First-principles data

r²SCAN+rVV10 predicts that Bi3Ca7O2 [Cmmm] has a Bi 6s PDOS per atom integrated over occupied states of 1.8, an occupied Bi 6s band center relative to the Fermi level of -11.78 eV, a Bi 6p PDOS per atom integrated over occupied states of 4.8, an occupied Bi 6p band center relative to the Fermi level of -3.31 eV, an O 2p PDOS per atom integrated over occupied states of 5.4 and an occupied O 2p band center relative to the Fermi level of -5.83 eV.

r²SCAN+rVV10 predicts that K4LaNp3S8 [R-3m] has a K 3p PDOS per atom integrated over occupied states of 6.0, a normalized first moment of the occupied K 3p projected density of states about the VBM of -14.50 eV, a La 5d PDOS per atom integrated over occupied states of 1.8, a La 4f PDOS per atom integrated over occupied states of 0.2, a normalized first moment of the occupied La 4f projected density of states about the VBM of -2.57 eV and a Np 6d PDOS per atom integrated over occupied states of 1.9.

DFT-r2SCAN gives La2Ni3Al5 [Cmc21] a La 5d PDOS per atom integrated over occupied states of 2.6, an occupied La 5d band center relative to the Fermi level of -2.52 eV, a La 4f PDOS per atom integrated over occupied states of 0.2, an occupied La 4f band center relative to the Fermi level of -1.58 eV, a Ni 3d PDOS per atom integrated over occupied states of 8.9 and an occupied Ni 3d band center relative to the Fermi level of -1.96 eV.

DFT-r2SCAN gives Bi14O24S [Cm] an O 2p PDOS per atom integrated over occupied states of 5.0 and a normalized first moment of the occupied O 2p projected density of states about the VBM of -2.30 eV.